r2SCAN with spin–orbit coupling gives C$_{12}$H$_{10}$CuIN$_4$ in P-1 a valence spin splitting of 0.00 meV, a valence spin splitting coefficient α of 0.00 eV Å, a conduction spin splitting of 0.00 meV and a conduction spin splitting coefficient α of 0.00 eV Å.
r2SCAN with spin–orbit coupling predicts that C$_8$H$_{10}$O$_8$ in P2$_1$/c has a valence spin splitting of 0.00 meV, a valence spin splitting coefficient α of 0.00 eV Å, a conduction spin splitting of 0.00 meV and a conduction spin splitting coefficient α of 0.00 eV Å.
r2SCAN with spin–orbit coupling gives RaKCl$_3$ in R-3 a valence spin splitting of 0.00 meV, a valence spin splitting coefficient α of 0.00 eV Å, a conduction spin splitting of 0.00 meV and a conduction spin splitting coefficient α of 0.00 eV Å.
r2SCAN with spin–orbit coupling predicts that Ag$_4$NaF$_5$ in I4/m has a valence spin splitting of 0.00 meV, a valence spin splitting coefficient α of 0.00 eV Å, a conduction spin splitting of 0.00 meV and a conduction spin splitting coefficient α of 0.00 eV Å.
r2SCAN with spin–orbit coupling gives Sr$_2$PH in P2$_1$/c a valence spin splitting of 0.00 meV, a valence spin splitting coefficient α of 0.00 eV Å, a conduction spin splitting of 0.00 meV and a conduction spin splitting coefficient α of 0.00 eV Å.
r2SCAN with spin–orbit coupling gives aravaipaite (Pb$_3$AlF$_9$·H$_2$O) in P-1 a valence spin splitting of 0.00 meV, a valence spin splitting coefficient α of 0.00 eV Å, a conduction spin splitting of 0.00 meV and a conduction spin splitting coefficient α of 0.00 eV Å.
r2SCAN with spin–orbit coupling predicts that Bi$_3$BO$_6$ in Pnma has a valence spin splitting of 0.00 meV, a valence spin splitting coefficient α of 0.00 eV Å, a conduction spin splitting of 0.00 meV and a conduction spin splitting coefficient α of 0.00 eV Å.
r2SCAN with spin–orbit coupling gives C$_{10}$H$_5$ClO$_3$ in P-1 a valence spin splitting of 0.00 meV, a valence spin splitting coefficient α of 0.00 eV Å, a conduction spin splitting of 0.00 meV and a conduction spin splitting coefficient α of 0.00 eV Å.